compound & symmetry & lab value & method & mass per unit volume [g/cm³] & cohesive energy [eV per atom] \\
\hline
tetragonal yttrium niobate & I41/amd & YNbO4 (β-fergusonite, C2/c): density 5.57 g/cm³ (calculated from cell) & DFT (r2SCAN) & 4.67 & 6.99 \\